First-principles data

CuAgMnSbS4 (space group I-4) by r2SCAN+rVV10 -> density of states within about 0.4 eV of the Fermi level 0.262 states/eV per atom, spin polarisation near the Fermi level 29.64 %, largest spin moment on one atom 4.180 μB
Ti6Mn4FeRu (space group I4/mmm, tetragonal) by PBEsol+SOC -> density of states within about 0.4 eV of the Fermi level 0.892 states/eV per atom, largest spin moment on one atom 0.724 μB, largest orbital moment on one atom, in size 0.012 μB
La3YAl8 (space group P3m1, trigonal) by DFT (PBEsol) -> density of states within about 0.4 eV of the Fermi level 0.601 states/eV per atom, shear modulus (Hill average) 49.52 GPa, Young's modulus (Hill average) 121.0 GPa, elastic constant C11 145.3 GPa, elastic constant C12 37.27 GPa, elastic constant C13 43.88 GPa
Mg2CdZn3Te6 (space group P3m1, trigonal) by mTASK -> density of states within about 0.4 eV of the Fermi level 0.233 states/eV per atom
FeCo5Al3Si3 (space group Imm2) by DFT (PBEsol) -> density of states within about 0.4 eV of the Fermi level 0.519 states/eV per atom, spin polarisation near the Fermi level 21.79 %, shear modulus (Hill average) 105.4 GPa, Young's modulus (Hill average) 273.3 GPa, highest zone-centre vibration of the computed cell 406.0 cm⁻¹, largest spin moment on one atom 0.547 μB
Tl4O4ClFI2 (space group Fmm2) by DFT-LDA -> density of states within about 0.4 eV of the Fermi level 0.144 states/eV per atom
Ag4O3 (space group I41/amd, tetragonal) by r2SCAN+D3(BJ)-ATM -> density of states within about 0.4 eV of the Fermi level 0.417 states/eV per atom
TiRu5 (space group Amm2) by AM05 -> density of states within about 0.4 eV of the Fermi level 1.118 states/eV per atom
AgInAl3 (space group I4mm, tetragonal) by DFT-LDA (remark: doubtful) -> density of states within about 0.4 eV of the Fermi level 0.275 states/eV per atom
Hf4Ge4SeS3 (space group I4mm, tetragonal) by MVS (remark: doubtful) -> density of states within about 0.4 eV of the Fermi level 0.071 states/eV per atom
Zr2Cu4Si3Ge (space group Amm2) by r2SCAN meta-GGA (remark: doubtful) -> density of states within about 0.4 eV of the Fermi level 0.252 states/eV per atom
ZrW2AlC2 (space group P63/mmc, hexagonal) by DFT-LDA -> density of states within about 0.4 eV of the Fermi level 0.449 states/eV per atom